Within DFT (r2SCAN), Hg3BeS4 (space group No. 121) is found to have an electronic contribution to the dielectric constant from r2SCAN of 7.93.

NaSrHfSbO6 (space group F-43m) was studied in DFT (r2SCAN), where its electronic contribution to the dielectric constant from r2SCAN equals 3.73.

ZrWO5 (space group C2/c) was studied in DFT (r2SCAN), where its electronic contribution to the dielectric constant from r2SCAN equals 3.38.

Within DFT (r2SCAN), ordered AlSb0.5As0.5 (space group No. 115) is found to have an electronic contribution to the dielectric constant from r2SCAN of 9.36.

Tl2CN2 (space group P-1) was studied in DFT (r2SCAN), where its electronic contribution to the dielectric constant from r2SCAN equals 6.73.

Within DFT (r2SCAN), Na2MgSi2O6 (space group No. 43) is found to have an electronic contribution to the dielectric constant from r2SCAN of 2.34.

Within DFT (r2SCAN), CaAlO(BO3) (space group Ccc2) is found to have an electronic contribution to the dielectric constant from r2SCAN of 2.55.

GeCN3H6I3 (space group No. 14) was studied in DFT (r2SCAN), where its electronic contribution to the dielectric constant from r2SCAN equals 3.91.

Ag3AuS2 (space group No. 166) was studied in DFT (r2SCAN), where its electronic contribution to the dielectric constant from r2SCAN equals 5.78.

Within DFT (r2SCAN), BaAs2P (space group No. 12) is found to have an electronic contribution to the dielectric constant from r2SCAN of 10.02.

Within DFT (r2SCAN), TlPO3 (space group P-421c) is found to have an electronic contribution to the dielectric constant from r2SCAN of 3.30.

ZrSiO4 (space group I41/amd) was studied in DFT (r2SCAN), where its electronic contribution to the dielectric constant from r2SCAN equals 3.87. When it is measured, the electronic permittivity is 3.84 (zircon, at optical frequencies, approximate).